{"compound": "a-InGaZnO (In:Ga:Zn = 5:1:3)", "system": "O atom (bonded to 2 In and 1 Zn; to 2 In and 2 Zn without the defect; 2.92 Å from the defect) at an O vacancy (charge 0; the missing O was bonded to 1 In, 1 Ga and 1 Zn; nearest metals Ga at 1.4 Å, Zn at 1.6 Å, In at 2.1 Å, Zn at 3.3 Å and Zn at 3.4 Å)", "method": "LAK on r²SCAN geometries", "remark": "such values missed their lab check; a learned potential made the glass", "C_Q(¹⁷O) [MHz]": 4.55}
{"compound": "wurtzite AlN", "space_group": "P63mc", "system": "Sb on N's site, net spin 3 μB at charge +3 and 2 μB at charge +2", "method": "DD-r²SCAN + one-dimensional multiphonon theory with HSE06 coupling", "remark": "the spin is unsure; other routes probably dominate; the repulsion is overstated; such values missed their lab check badly, and real capture can be far faster", "hole capture cross-section σ_p at room temperature via direct multiphonon emission, defect charge q = +2 before capture [cm²]": 1.1e-23}
{"compound": "FeAl", "space_group": "Pm-3m", "system": "in tension along [100], other stresses relaxed", "method": "DFT (r2SCAN)", "remark": "a lower, probably false magnetic state was set aside; run without spin, though a magnetic state lies lower at the highest stress", "minimum phonon frequency over q-points commensurate with a small supercell at a tensile strain of 5% (excluding acoustic modes at Γ, imaginary given as negative) [THz]": 0.89}
{"compound": "individual Pt adatom at the Ru(0001) B-step with triangular microfacets", "method": "transition-state theory on RPBE with PBEsol's prefactor", "remark": "the same calculation in r2SCAN+rVV10 missed its lab check on barriers", "hopping rate per path along the step edge, at its foot, at 25 °C [s⁻¹]": 50, "hopping rate per path along the step edge, at its foot, at 100 °C [s⁻¹]": 6100, "hopping rate per path along the step edge, at its foot, at 250 °C [s⁻¹]": 1.5e+06, "hopping rate per path along the step edge, at its foot, at 400 °C [s⁻¹]": 3e+07}